Computed values

AgCu6 [Immm] by HISS -> calculated bandgap 0.0 eV
La6SeSO6 [R3] by SevenNet-0 (machine-learned potential) -> average volume per atom 22 A^3/atom
orthorhombic Zr2ZnN [Cmcm, #63] by hybrid DFT (HSE06) (remark: doubtful: it includes the strain energy of another functional's geometry) -> E_form -1.1 eV/atom
cubic MgLaRh4 [F-43m, #216], neutral Rh on the La site (Rh_La), simulation box of 24 atoms by hybrid DFT (HSE06) -> DOS within ~0.4 eV of E_F 0.571 states/eV per atom
orthorhombic TiW3 (010) surface [Immm, #71], film 8.9 angstroms in thickness by hybrid DFT (HSE06) -> calculated bandgap 0.0 eV
triclinic Ti7WO16 [P1, #1] by hybrid DFT (HSE06) -> magnetic moment 0.1 μ_B/atom
Ba3RuN3 [P63/m], neutral N vacancy, 28-atom cell, from the pure elements by SOGGA (remark: doubtful: it includes the strain energy of another functional's geometry) -> E_form 1.7 eV
Zn2Cd3SeTe4 [P1] by PET-MAD-S 1.6 (machine-learned potential) -> average volume per atom 31 A^3/atom
monoclinic TiS2 [C2/m, #12], isolated sheet, 4 monolayers by DFT (LDA) -> WF 6.0 eV
monoclinic VPtSe3Te [Pm, #6], isolated sheet, layer count 1 by DFT (LDA) -> magnetic moment 0.1 μ_B/atom
Ta4GeS7 [Cm], close pair by rev-vdW-DF2 -> DOS within ~0.4 eV of E_F 0.564 states/eV per atom
monoclinic Ag3Zn4Al2 [C2/m, #12], neutral Zn-site vacancy (V_Zn) (next to 6 Ag, 2 Al and 4 Zn), simulation box of 36 atoms by HSE03 -> DOS within ~0.4 eV of E_F 0.272 states/eV per atom